Within r2SCAN meta-GGA, an O vacancy with added H near the interface of monoclinic HfO2(001) on amorphous SiO2 (5.9 Å into the monoclinic HfO2 from interface 1) (remark: one site in one model; not checked against measurements) is found to have a binding energy (positive if bound) relative to interstitial H 4.7 Å into the monoclinic HfO2 (Fermi level at mid-gap of monoclinic HfO2) of 1.47 eV.